DFT results

Crystal	Symmetry	System	Method	Work function [eV]
CaNi2As2	I4/mmm	(001) surface, ending in As over 2 Ni	r²SCAN	4.8
Ti3AuH3	Pm-3n	(110) surface, ending in Au over TiH	r²SCAN	4.5
Sr6ScRu2O12(110) surface	C2/m	outermost layer half a layer of O, subsurface Sr	r²SCAN	3.0
Ba6PdCu	P-31c	(10-11) surface, ending in Ba over Ba, Ba and Pd	r²SCAN	2.3
C6H18N2O6S2Zn	C2/c	(110) surface, ending in H over C, O (out of HO), H (out of HO), Zn and S	r2SCAN+rVV10	4.7
ordered Zr0.5Ti1.5Cu(100) surface	P4mm	outermost layer half a layer of Ti2Cu, subsurface ZrTiCu	r²SCAN	3.7
BaPt4Si4(310) surface	I4/m	outermost layer Si, subsurface Pt	r²SCAN	3.9
YMgAu4(001) surface	C2/m	outermost layer Mg, subsurface Au	r²SCAN	3.3
Zr3In	Pm-3m	(110) surface, ending in 2 Zr over ZrIn	r²SCAN	3.3
Ba2BiCu2S5(31-1) surface	C2/m	outermost layer Cu, subsurface Ba	r²SCAN	4.2
YRu2RhB2(010) surface	Cmmm	outermost layer YRh, subsurface B	r²SCAN	3.9
Cr8P5	Amm2	(031) surface, ending in Cr over Cr and P	r²SCAN	4.2
SmIrSb(001) surface	Pnma	outermost layer IrSb, subsurface Sm	r²SCAN	4.3
ZnSnBi2(001) surface	I-42d	outermost layer Sn (out of ZnSn), subsurface 2 Bi	r2SCAN+rVV10	4.5
Sc2HfAlC(101) surface	P4/mmm	outermost layer half a layer of ScHf, subsurface ScAlC	r²SCAN	3.5
Ca2ZnSi3	Fmmm	(001) surface, ending in 2 Ca over ZnSi	r²SCAN	2.1
SrIr2As2(001) surface	I4/mmm	outermost layer Sr, subsurface As	r²SCAN	3.0
Y2MgSi2(201) surface	P4/mbm	outermost layer Si, subsurface Y	r²SCAN	3.7
Tm2NiSn6(010) surface	Cmmm	outermost layer 2 Sn, subsurface Ni	r²SCAN	4.4
Ni4Sn3Sb(010) surface	Pmm2	outermost layer 2 Ni, subsurface SnSb	r²SCAN	4.2
Ba4Zn3Al	Pmm2	(011) surface, ending in half a plane of Ba over 2 Ba and ZnAl	r²SCAN	2.5
BaAu2Sb2(001) surface	P2_1/m	outermost layer Ba, subsurface Sb	r2SCAN+rVV10	2.3
CaSn(010) surface	Cmcm	outermost layer Ca, subsurface Sn	r²SCAN	2.4
B20 RuGe(111) surface	-	outermost layer Ge, subsurface Ru	r²SCAN	4.6